Calculated properties

According to HSE06 hybrid DFT, a Si vacancy near the interface of nitrided SiO2 on the polar faces of 4H-SiC (6.4 Å into the 4H-SiC from interface 2, the C face, (000-1), of 4H-SiC against nitrided SiO2, at a site bonded to 4 C) (remark: one site in one model; one charge is only metastable; this method missed its lab check) has a vertical level above valence band of 4H-SiC (charge -3 to -4) of 3.59 eV, a relaxation energy after the vertical transition (charge -3 to -4) of 0.42 eV, a vertical level above valence band of 4H-SiC (charge -4 to -3) of 2.80 eV, a relaxation energy after the vertical transition (charge -4 to -3) of 0.36 eV and a mass-weighted displacement ΔQ between the charge states (-3/-4) of 0.9 amu^½ Å.